Simulation summary

Mg3InN3 (space group P4/mmm, tetragonal)
functional: DFT (PBEsol)
remark: without LO-TO splitting
highest phonon wavenumber at q = 0 (without LO–TO splitting): 640 cm-1

WRu4Al3 (space group I4/mmm, tetragonal)
functional: DFT (PBEsol)
remark: without LO-TO splitting
highest phonon wavenumber at q = 0 (without LO–TO splitting): 374 cm-1

BeCu2SnTe4 (space group I-4)
functional: PET-OMat-S (machine-learned potential)
remark: without LO-TO splitting
highest phonon wavenumber at q = 0 (without LO–TO splitting): 418 cm-1

BaGa2PbO6 (space group R-3)
functional: MACE-MPA-0 (machine-learned potential)
remark: without LO-TO splitting
highest phonon wavenumber at q = 0 (without LO–TO splitting): 516 cm-1

MoPdNi2Ge2 (space group P4mm, tetragonal), -1.5% [001] uniaxial strain, lateral dimensions fixed
functional: DFT (PBEsol)
remark: without LO-TO splitting
highest phonon wavenumber at q = 0 (without LO–TO splitting): 299 cm-1

PbSiGe6 (space group I-4, tetragonal), ε_biax = +1% in the (001) plane
functional: DFT (PBEsol)
remark: without LO-TO splitting
highest phonon wavenumber at q = 0 (without LO–TO splitting): 346 cm-1

Al4PAs3 (space group P-4m2, tetragonal)
functional: PBEsol+D3(BJ)
remark: without LO-TO splitting
highest phonon wavenumber at q = 0 (without LO–TO splitting): 438 cm-1

CsLi2As (space group R-3m)
functional: DFT (PBEsol)
remark: without LO-TO splitting
highest phonon wavenumber at q = 0 (without LO–TO splitting): 431 cm-1

Sc4PAsBi2 (space group P2/m), at 1 GPa
functional: DFT (r2SCAN)
remark: without LO-TO splitting
highest phonon wavenumber at q = 0 (without LO–TO splitting): 286 cm-1

GaAlNP (space group P-4m2, tetragonal)
functional: PET-OMat-S (machine-learned potential)
remark: without LO-TO splitting
highest phonon wavenumber at q = 0 (without LO–TO splitting): 551 cm-1

PbCd5Se6 (space group C2/m)
functional: DFT (PBEsol)
remark: without LO-TO splitting
highest phonon wavenumber at q = 0 (without LO–TO splitting): 165 cm-1

Bi2Si2O7 (space group C2/m, monoclinic)
functional: DFT (PBEsol)
remark: without LO-TO splitting
highest phonon wavenumber at q = 0 (without LO–TO splitting): 1030 cm-1